{"formula": "Ni₂CoMoSi₅", "sg": "I4̄m2, No. 119", "case": "Ti_Mo, 1 in every 5 substituted", "xc": "rev-vdW-DF2", "density of states within about 0.4 eV of the Fermi energy [states/eV per atom]": 0.420}
{"formula": "TiZrTe₄", "sg": "P2/m, No. 10", "case": "neutral Nᵢ, simulation box of 48 atoms", "xc": "r²SCAN", "density of states within about 0.4 eV of the Fermi energy [states/eV per atom]": 0.311}
{"formula": "AgPd₆Sb", "sg": "P4/mmm, No. 123", "xc": "r²SCAN+SOC", "density of states within about 0.4 eV of the Fermi energy [states/eV per atom]": 0.723}
{"formula": "NiCu₃Pd₄Mn", "sg": "Fmm2, No. 42", "xc": "PBEsol", "remark": "doubtful: the average over energy may be far from the value at the Fermi level itself, and can even change the other way", "density of states within about 0.4 eV of the Fermi energy [states/eV per atom]": 0.807, "spin polarisation near the Fermi level [%]": 0.37}
{"formula": "SnY₄N₂S", "sg": "P6̄m2, No. 187", "case": "neutral V_Y (site 1 of 2), simulation box of 32 atoms", "xc": "PBEsol", "density of states within about 0.4 eV of the Fermi energy [states/eV per atom]": 0.320}
{"formula": "Y₂TeS", "sg": "R3m, No. 160", "case": "Se_Te, 1 in every 13 substituted", "xc": "OFR2", "remark": "doubtful: the average over energy may be far from the value at the Fermi level itself, and can even change the other way", "density of states within about 0.4 eV of the Fermi energy [states/eV per atom]": 0.317}
{"formula": "Al₃Li₂NiZr₃", "sg": "P6̄2m, No. 189", "xc": "PBEsol", "density of states within about 0.4 eV of the Fermi energy [states/eV per atom]": 0.596}
{"formula": "ZrHfCN", "sg": "P3m1, No. 156", "case": "neutral V_Hf (next to 3 C and 3 N), simulation box of 32 atoms", "xc": "r²SCAN", "density of states within about 0.4 eV of the Fermi energy [states/eV per atom]": 0.291}